Simulation summary

Crystal & Case & Functional & Remark & Result \\
\hline
Σ5 (210)[001] symmetric tilt grain boundary in fcc Cu & 30-site bicrystal, 3.6 Å wide at its narrowest, GBs every 12 Å, 520 eV basis cutoff, strained along the GB normal at 0 K with lateral lattice constants fixed, ε = 0 at the pristine bicrystal length, positive = tensile & r²SCAN & - & axial stress at an applied strain of 0% 0.1 GPa; axial stress at an applied strain of 3% 5.1 GPa; axial stress at an applied strain of 6% 9.4 GPa; axial stress at an applied strain of 9% 12.8 GPa; axial stress at an applied strain of 12% 15.6 GPa; axial stress at an applied strain of 15% 17.8 GPa \\
Σ3 (112)[1-10] symmetric tilt grain boundary in bcc Mo & 20-site bicrystal, 2.7 Å wide at its narrowest, GBs every 13 Å, 450 eV basis cutoff, strained along the GB normal at 0 K with lateral lattice constants fixed, ε = 0 at the pristine bicrystal length, positive = tensile & PBEsol & - & axial stress at an applied strain of 18% 39.6 GPa; axial stress at an applied strain of 21% 41.9 GPa; axial stress at an applied strain of 22.5% 42.7 GPa \\
C interstitial at the Σ3 [1-10](111) symmetrical tilt boundary of bcc W & 1 C/(0.17 nm² GB), tension ⊥ GB, T = 0 K, fixed lateral cell, 30-site bicrystal, min. width 4.5 Å, GB–GB distance 14 Å, ε vs. clean bicrystal length, tension > 0 & RPBE & a rearranged structure's, as it has already given way in part & axial stress at an applied strain of 15% 33.0 GPa; axial stress at an applied strain of 18% 36.7 GPa; axial stress at an applied strain of 21% 39.8 GPa; axial stress at an applied strain of 24% 42.2 GPa; axial stress at an applied strain of 25.5% 43.1 GPa; axial stress at an applied strain of 26.25% 43.4 GPa \\